First-principles data

Formula	Space group	System	measured	Method	Remark	Result
SnCo4Ag	F-43m	-	-	MACE-MPA-0 (machine-learned potential)	-	lowest zone-center optical phonon frequency (negative if imaginary) 83.84 cm^-1
Al2CuIr	P4/mmm	-	-	DFT-LDA	-	K0 192 GPa
Pt4CrV	Pmmm	uniaxially strained by +3% along [010]	-	HSE	-	calculated bandgap 0.00 eV
NbAu3Te4	P-43m	-	-	DFT-LDA	-	CBM effective mass 1.08 mₑ
chalcopyrite cadmium germanium diphosphide	I-42d	(001)-plane biaxial strain: +1%	unstrained CdGeP2 (chalcopyrite, I-42d): band gap = 1.72 eV (298 K, direct)	SCAN+rVV10	-	calculated Eg (direct) 1.103 eV
Cr3N2	R-3m	-1.6% uniaxial strain along [1-100]	-	r²SCAN+rVV10	-	electronic density of states near the Fermi level (within about 0.2 eV) 0.682 states/eV per atom; E(ε) − E(0) 3.572 meV/atom; σ_uniaxial (tensile > 0) -8.451 GPa
HfY2MgO6	R-3	-	-	HISS	-	calculated bandgap 6.94 eV
Zn2HgSeTe2	P3m1	-	-	PBEsol+U	-	atomic volume 27.9 Å3/atom
AlGaS2Se	Cm	(100)-plane biaxial strain: -0.5%	-	DFT-LDA	-	atomic volume 21.4 Å3/atom
HgLaSbO	P4/nmm	-	-	HSE	-	lowest zone-center optical phonon frequency (negative if imaginary) 35.22 cm^-1
Ni2VSi2	I4/mmm	-	-	LDA (VWN)	-	electronic density of states near the Fermi level (within about 0.2 eV) 0.737 states/eV per atom; degree of spin polarisation around EF -2.42 %; highest spin moment of any atom 0.528 μ_B
NiWTa2	P4/mmm	-	-	HSEsol	-	atomic volume 15.2 Å3/atom
ScIn2GaO6	P-6m2	-	-	vdW-DF3-opt1	-	CBM effective mass 0.24 mₑ
Pb2SiGe3	Cm	-	-	SOGGA	-	electronic density of states near the Fermi level (within about 0.2 eV) 0.109 states/eV per atom
BaSr2CaS4	P2/m	-	-	r²SCAN+D3(BJ)-ATM	doubtful	CBM effective mass 0.43 mₑ
LiHBrI	Pm	-	-	r²SCAN	-	formation energy -0.86 eV atom⁻¹